DFT results

monoclinic PtPd<sub>3</sub>Ge<sub>2</sub>Si<sub>2</sub> (Pm) | r2SCAN | minimum first-shell distance around Pt 2.406 Å | first-shell Pt bond distance (max.) 2.967 Å
monoclinic Ti<sub>3</sub>PtSi<sub>4</sub> (Pm) | PBE | minimum first-shell distance around Pt 2.455 Å | first-shell Pt bond distance (max.) 2.845 Å
monoclinic PtNiGeSi (Pm) | PBE | minimum first-shell distance around Pt 2.438 Å | first-shell Pt bond distance (max.) 2.970 Å
monoclinic PtAgCu<sub>3</sub> (Cm) | PBE | minimum first-shell distance around Pt 2.577 Å | first-shell Pt bond distance (max.) 2.869 Å
monoclinic Pt<sub>2</sub>Pd<sub>2</sub>GeSi<sub>3</sub> (Pm) | PBEsol | minimum first-shell distance around Pt 2.405 Å | first-shell Pt bond distance (max.) 2.964 Å
Pt3PdGeSi3 (Pm) | PBEsol | minimum first-shell distance around Pt 2.418 Å | first-shell Pt bond distance (max.) 2.970 Å
CoPt2NiSi4 (Pm) | PBEsol | minimum first-shell distance around Pt 2.366 Å | first-shell Pt bond distance (max.) 2.806 Å
PtPd3Ge4 (Pm) | PBEsol | minimum first-shell distance around Pt 2.482 Å | first-shell Pt bond distance (max.) 2.965 Å